Computed values

Task: estimate the GGA-PBE result for La3ThN4 in P4/mmm, no. 123.
Answer: enthalpy of formation -1.4 eV atom⁻¹

Q: What does r²SCAN give for MgNiSi in Pnma, no. 62?
A: The enthalpy of formation is -0.4 eV atom⁻¹.

Q: What does r²SCAN give for Pr3ZnPO4 in R-3m, no. 166?
A: The enthalpy of formation is -2.7 eV atom⁻¹.

Q: What does r²SCAN give for LaTh3N5 in P3m1, no. 156?
A: The enthalpy of formation is -1.7 eV atom⁻¹.

Task: estimate the r²SCAN result for Mg2Zr4C5 in P-3m1, no. 164.
Answer: enthalpy of formation -0.6 eV atom⁻¹

Q: What does rev-vdW-DF2 give for Rb2HgF4 in I4/mmm, no. 139?
A: The enthalpy of formation is -2.3 eV atom⁻¹.

Task: estimate the r²SCAN result for MgIr3B4 in P63/m, no. 176.
Answer: enthalpy of formation -0.3 eV atom⁻¹

Task: estimate the r2SCAN+rVV10 result for CuTe2I in P21/c, no. 14.
Answer: enthalpy of formation -0.1 eV atom⁻¹

Q: What does vdW-DF-cx give for PdS6Br2 in P21/c, no. 14?
A: The enthalpy of formation is -0.1 eV atom⁻¹.

Q: What does r²SCAN give for Sm3Sc3IrPd2 in P-62m?
A: The enthalpy of formation is -0.7 eV atom⁻¹.

Task: estimate the r²SCAN result for SrYNi4 in F-43m, no. 216.
Answer: enthalpy of formation -0.1 eV atom⁻¹

Q: What does r²SCAN give for AcThB2C2 in C2/m, no. 12?
A: The enthalpy of formation is -0.4 eV atom⁻¹.